| compound | symmetry | case | method | remark | result |
|---|---|---|---|---|---|
| Al<sub>2</sub>BGa<sub>2</sub>InP<sub>6</sub> | Cm | - | HSE06 hybrid DFT | - | calculated E<sub>g</sub> 1.5 eV |
| Co<sub>4</sub>Cu | P-6m2 | - | DFT (PBEsol) | - | electronic DOS in a window of about ±0.4 eV centered on the Fermi energy 0.950 states/eV per atom; spin polarization ratio near the Fermi energy -48.55 %; G<sub>H</sub> 93.03 GPa; Hill-averaged Young's modulus 245.1 GPa; elastic constant C<sub>11</sub> 365.5 GPa; elastic constant C<sub>12</sub> 200.3 GPa |
| CuFe<sub>2</sub>Nb<sub>6</sub>Ni | Fmm2 | - | r2SCAN meta-GGA | - | electronic DOS in a window of about ±0.4 eV centered on the Fermi energy 1.067 states/eV per atom; mixing energy relative to Nb<sub>3</sub>FeCu and Nb<sub>3</sub>FeNi in the Fmmm structure -0.077 meV/atom |
| MnN | I4/m | (110) surface, 5.3 Å film | r2SCAN meta-GGA | - | work function 5.2 eV |
| SbSe2 | P-3m1 | sheet, 5 layers | r2SCAN+rVV10 | - | work function 5.5 eV |
| Br<sub>3</sub>Cl<sub>4</sub>Cs<sub>4</sub>IPb<sub>2</sub> | Amm2 | - | BEEF-vdW | - | harmonic mean of the directional hole effective masses 0.593 m0; mixing energy relative to Cs<sub>2</sub>PbCl<sub>2</sub>Br<sub>2</sub> and Cs<sub>2</sub>PbCl<sub>2</sub>I<sub>2</sub> in the I4/mmm structure 1.816 meV/atom |
| IrPt<sub>8</sub> | I4/mmm | - | vdW-DF-cx | - | electronic DOS in a window of about ±0.2 eV centered on the Fermi energy 1.817 states/eV per atom |
| (100) AlB<sub>5</sub>N<sub>6</sub> surface | C2 | thickness t = 11.9 Å | HISS | - | calculated minimum direct energy gap 4.269 eV |
| (11-20) AlClHgS surface | P3m1 | thickness t = 3.6 Å | r2SCAN meta-GGA | - | calculated minimum direct energy gap 2.633 eV |
| Al<sub>7</sub>Ta<sub>6</sub> | R-3m | - | DFT (PBEsol) | without LO-TO splitting | maximum zone-center phonon frequency (no LO-TO splitting) 531 cm-1 |
| Hf<sub>3</sub>Se<sub>7</sub>TeZr | P3m1 | neutral Se vacancy (VSe) (site 5 of 7), calculated in a cell of 36 atoms | r2SCAN+D3(BJ) | - | electronic DOS in a window of about ±0.4 eV centered on the Fermi energy 0.320 states/eV per atom |
| As<sub>3</sub>Nb<sub>4</sub>PRh<sub>4</sub> | Pm | - | optB86b-vdW | doubtful: it includes the strain energy of another functional's geometry | mixing energy relative to NbRhP and NbRhAs in the Pnma structure 1.151 meV/atom |
| Pd2Au8Ag | C2/m | (001) surface, 12.3 Å film | SG4 | - | electronic DOS in a window of about ±0.2 eV centered on the Fermi energy 0.351 states/eV per atom |
| AtCaF | - | Sb incorporated on the Ca sublattice (SbCa) in a sheet, on 1 of 8 sublattice sites | HSE06 hybrid DFT | doubtful | CBM depth below vacuum 4.1 eV |
| Cu<sub>5</sub>PdY<sub>6</sub> | Cmmm | - | r2SCAN meta-GGA | - | E<sub>f</sub> -0.4 eV per atom |
| BaSr3S4 | P4/mmm | neutral S vacancy (next to 6 Sr), 32-atom cell, from the pure elements | r2SCAN meta-GGA | - | ΔE<sub>f</sub> 5.4 eV |